DFT-r2SCAN predicts that ordered GaAs₀.₄Sb₀.₆ in I4̄m2, no. 119 has a length of lattice vector a of 4.212 Å, a length of lattice vector c of 29.67 Å, a theoretical density of 5.449 g cm⁻³ and an average nearest-neighbor distance of 2.565 Å. DFT-r2SCAN gives Bi8 O8 S1 Te3 in P4/mmm, no. 123 a length of lattice vector a of 5.598 Å, a length of lattice vector c of 12.62 Å, a theoretical density of 9.296 g cm⁻³, an average nearest-neighbor distance of 2.545 Å, a shortest center-to-vertex distance in the O coordination polyhedron of 2.332 Å and a d_max from O to its first coordination shell of 2.341 Å. DFT-HSE06 gives Ba4 O8 Ru1 Ti1 in Cmmm, no. 65 a highest spin moment of any atom of 1.493 Bohr magnetons. PET-OMat-S (machine-learned potential) predicts that As1 Cs1 N2 Zn4 in P4/mmm, no. 123 has a lowest zone-center optical phonon frequency (negative if imaginary) of -26.68 cm⁻¹. DFT-PBEsol predicts that In2Si7 in P-31m has an average DOS within approximately ±0.2 eV of the Fermi level of 0.394 states/eV per atom. DFT-PBEsol gives Ba3Zn2Ge2 in Immm an atomic volume of 30 Å³/atom. MACE-MPA-0 (machine-learned potential) gives Hf3 Ni4 Ta1 in P4/mmm, no. 123 a second-order elastic constant C44 of 40.01 GPa, a Poisson's ratio (Voigt–Reuss–Hill average) of 0.379, a polycrystalline longitudinal elastic wave velocity v_l of 3.894 km/s, a polycrystalline shear wave velocity of 1.721 km/s and an elastic Debye temperature θ_D of 230.6 K. DFT (LDA) gives C1 S2 in Pa3̄, no. 205 (under 2 GPa pressure) a calculated minimum direct energy gap of 2.514 eV.